compound	symmetry	functional	remark	result	experimental value
monoclinic Rb3LiV2Cl9	No. 12	r²SCAN+U+rVV10	-	volume 24 Å³ per atom	-
ThFe2Ge2	I4/mmm	DFT-r2SCAN	-	volume 18 Å³ per atom	-
orthorhombic NbMnP	No. 62	DFT-r2SCAN	-	shear modulus 119 GPa; Young's modulus 293 GPa; Poisson ratio 0.23; density 7.34 g/cm³; hydrostatic bulk modulus 181 GPa; universal anisotropy index 0.30	-
CaPt2ZnAl	I-4m2	DFT-r2SCAN	-	calculated band gap with spin-orbit coupling 0.00 eV	-
monoclinic Ba2Sr3CaS6	No. 12	r²SCAN+rVV10	-	mean electron effective mass 0.44 electron masses	-
Mg2Pd4Ag3	C2/m	DFT-r2SCAN	-	nearest neighbours (Mg–Pd) 2.75 Å; nearest neighbours (Ag–Ag) 2.76 Å; nearest neighbours (Pd–Ag) 2.80 Å	-
cubic YCoGa3	No. 221	DFT-r2SCAN	-	plasma frequency 2.56 eV; rms Fermi velocity 3.47 ×10⁵ m/s; resistivity times mean free path 28.5 ×10⁻¹⁶ Ω m²; spin polarisation of current -21 %	-
rhombohedral RhBO3	No. 167	DFT-r2SCAN	-	field gradient Vzz (Rh) -0.54 ×10²¹ V/m²; field gradient's asymmetry (Rh) 0.00; field gradient Vzz (B) 2.62 ×10²¹ V/m²; field gradient's asymmetry (B) 0.00; quadrupole coupling size (B) 2.57 MHz; highest NQR line (B) 1.29 MHz	-
Tl2MoO4	C2	DFT-r2SCAN	-	gap slope with pressure -173 meV/GPa; calculated gap slope with log volume 3.89 eV; calculated least direct gap slope with log volume 3.85 eV; hydrostatic bulk modulus 22.5 GPa	-
monoclinic AlSbSe4	No. 12	r²SCAN+rVV10	-	elastic constant (C44) 40.0 GPa; elastic constant (C55) 11.8 GPa; elastic constant (C66) 4.9 GPa; elastic constant (C15) -2.7 GPa; elastic constant (C25) -0.9 GPa; elastic constant (C35) -13.2 GPa	-
orthorhombic Mg2ZnBi2	No. 72	r²SCAN+rVV10	metallic, and in good metals electrons carry most of the heat	bulk over shear modulus 2.50; longitudinal sound speed 3.12 km/s; transverse sound speed 1.59 km/s; mean sound speed 1.79 km/s; Debye temperature 182 K; minimum lattice thermal conductivity 0.41 W/(m K)	-
orthorhombic Sc2HfRh3	No. 65	DFT-r2SCAN	-	absorption of a small sphere in water (400 to 700 nm) 19 μm²/μm³; absorption of a small sphere in water (700 to 1350 nm) 8.0 μm²/μm³	-
InGa12Al6	R-3m	DFT-r2SCAN	-	reflectance (450 nm) 85 %; reflectance (550 nm) 86 %; reflectance (633 nm) 87 %; reflectance (650 nm) 86 %	-
C14H22N8O12	P-1	r²SCAN+rVV10 shifted to the HSE06 gap	-	onset of direct absorption at 1 per μm 4.47 eV; calculated onset above band gap 0.10 eV; onset of direct absorption at 10 per μm 5.55 eV; direct absorption at 589 nm 0.00 per μm; efficiency of an ideal solar cell 0.5 μm thick by direct absorption 0.0 %	-
trigonal LaMgAuP2	No. 156	DFT-r2SCAN	-	bulk modulus 78 GPa	-
Nb6Mn5Ru	Immm	DFT-r2SCAN	-	mean Bader basin volume (Nb) 14.0 Å³; mean Bader basin volume (Mn) 14.1 Å³; mean Bader basin volume (Ru) 18.9 Å³	-
orthorhombic palladium phosphide sulfide	No. 29	DFT-r2SCAN	-	formation energy -0.4 eV per atom	-
Ni2RhBi4	C2/m	DFT-r2SCAN	-	plasma frequency 4.44 eV; rms Fermi velocity 5.76 ×10⁵ m/s; resistivity times mean free path 15.5 ×10⁻¹⁶ Ω m²; lowest plasma frequency 3.32 eV; highest plasma frequency 5.31 eV; resistivity times mean free path along best axis 11.5 ×10⁻¹⁶ Ω m²	-
V2Co2Ir	P4/mbm	DFT-r2SCAN	-	net magnetic moment 0.0 μB per atom	-
Rb2LiBaBr5	Cmc21	r²SCAN+rVV10 shifted to the HSE06 gap	-	refractive index at 589 nm (along a) 1.73; refractive index at 589 nm (along b) 1.73; refractive index at 589 nm (along c) 1.71	-
tetragonal SrCoN	No. 131	DFT-r2SCAN	-	volume 17 Å³ per atom	-
orthorhombic LaMn2GeC	No. 63	DFT-r2SCAN	-	mean Bader charge (La) 1.64 e; mean Bader charge (Mn) 0.57 e; mean Bader charge (Ge) -1.15 e; mean Bader charge (C) -1.62 e	-
tetragonal ruthenium sesquisilicide	-	DFT-r2SCAN	-	electron mass (in the ab plane) 1.1 m_e; electron mass (along c) 3.5 m_e	Ru2Si3 (orthorhombic, Pbcn): electron mass = 3.9 m_e (Hall mobility and Seebeck), electron mass = 3.9 m_e (derived from temperature dependence of transport, Hall mobility and Seebeck)
C16H13N3O3	R3	r²SCAN+rVV10	-	hole mass (in the ab plane) 17 m_e; hole mass (along c) 6.6 m_e	-
monoclinic MnPd4In	No. 12	DFT-r2SCAN	-	shear modulus 45.6 GPa; Young's modulus 124 GPa; Poisson ratio 0.36; density 10.5 g/cm³; hydrostatic bulk modulus 150 GPa; universal anisotropy index 1.7	-
cubic Cs2NaGdI6	No. 225	r²SCAN+rVV10	-	band centre from the valence band top (filled shells, I 5p) -1.19 eV	-
orthorhombic cesium hydroxide	No. 62	DFT-r2SCAN	-	electrons per atom (filled shells, Cs 5p) 5.9; band centre from the valence band top (filled shells, Cs 5p) -7.16 eV; electrons per atom (filled shells, O 2p) 5.2; band centre from the valence band top (filled shells, O 2p) -1.15 eV; electrons per atom (filled shells, H 1s) 0.3; band centre from the valence band top (filled shells, H 1s) -3.94 eV	-
monoclinic PuMoN3	No. 11	DFT-r2SCAN	-	formation energy -1.0 eV per atom	-
monoclinic KRa2ReO6	No. 14	DFT-r2SCAN	-	mean Bader charge (K) 0.82 e; mean Bader charge (Ra) 1.67 e; mean Bader charge (Re) 3.11 e; mean Bader charge (O) -1.21 e	-
NaCl-type plutonium monophosphide	-	DFT-r2SCAN	-	nearest neighbours (Pu–P) 2.86 Å	-
monoclinic C10H8Cl2N2S2Sn	No. 15	r²SCAN+rVV10	-	elastic constant (C11) 12.0 GPa; elastic constant (C12) 7.4 GPa; elastic constant (C13) 9.2 GPa; elastic constant (C22) 18.1 GPa; elastic constant (C23) 11.1 GPa; elastic constant (C33) 23.5 GPa	-
trigonal FrCu3S2	No. 164	DFT-HSE06	-	calculated band gap 2.6 eV	-